Simulation summary

compound	symmetry	case	method	remark	result
Ti13Co2	P-1	-	r2SCAN+rVV10	-	density of states within about 0.4 eV of the Fermi level 1.141 states/eV per atom
palladium ditelluride	P-3m1	indium replacing palladium, site fraction 1/9	DFT (PBEsol)	-	substitution energy 1.1 eV
Nb3Cu	P4/nmm	-	hybrid DFT (HSE06)	-	density of states within about 0.4 eV of the Fermi level 0.690 states/eV per atom
YScCu	I4mm	neutral vacancy on the scandium sublattice, cell size N_atoms = 27	DFT (r2SCAN)	-	density of states within about 0.4 eV of the Fermi level 1.007 states/eV per atom
Co3IrAl4	Pmmm	-	hybrid DFT (HSE06)	-	calculated band gap 0.0 eV
antimony(III) selenide	P21/m	phosphorus replacing selenium (site 3 of 3), site fraction 1/24	r2SCAN-L	doubtful: it includes the strain energy of another functional's geometry	substitution energy 1.0 eV
BiInNi2O6	R3	neutral vacancy on the nickel sublattice (site 1 of 2), 40-atom host supercell, chemical potentials taken from the elemental phases	DFT (PBEsol)	doubtful: the cells may be in different spin or electronic states, so their differences needn't come from the stated change	formation energy 1.7 eV
Mg3CdHg4Se8	C2	-	PET-OMat-S (machine-learned potential)	doubtful: it relaxed to a cell whose proportions differ from the given one's by over 8%	shear modulus (Hill average) 7.85 GPa; Young's modulus (Hill average) 19.56 GPa; highest zone-centre vibration of the computed cell 298.2 cm⁻¹; Poisson's ratio (Hill average) 0.246; longitudinal speed of sound in a polycrystal 1.983 km/s; transverse speed of sound in a polycrystal 1.151 km/s
A15 Nb3Ir	-	magnesium replacing iridium, site fraction 1/8	r2SCAN+SOC	-	substitution energy 3.1 eV
SrAg2SnS3Se	P1	vanadium replacing tin, site fraction 1/4	hybrid DFT (HSE06)	-	substitution energy -1.2 eV
Sn2GeSi3N8	R3m	Bi substituting for Sn (4-fold site), 1 in 4	DFT (PBEsol)	doubtful	net spin moment of the cell 0.151 μB; largest spin moment on one atom 0.040 μB
IrSiTe	P21/c	-	DFT (PBEsol)	-	formation energy -0.5 eV/atom
Hf5Si4	P-31m	neutral vacancy on the silicon sublattice (8-fold site), 54-atom host supercell, Si-rich regime	hybrid DFT (HSE06)	doubtful: it includes the strain energy of another functional's geometry	formation energy 0.8 eV
niobia	P-1	nickel replacing niobium, site fraction 1/8	SOGGA	doubtful: it includes the strain energy of another functional's geometry	substitution energy 10.2 eV
(11-20)-oriented FeIr2Pd surface	R-3m	5.4 Å slab	DFT (r2SCAN)	doubtful: it includes the strain energy of another functional's geometry	surface energy 2.5 J/m2
Sc3InAl2N6	Pm	-	DFT (PBEsol)	-	lattice constant a 4.444 Å; lattice constant b 4.420 Å; lattice constant c 6.837 Å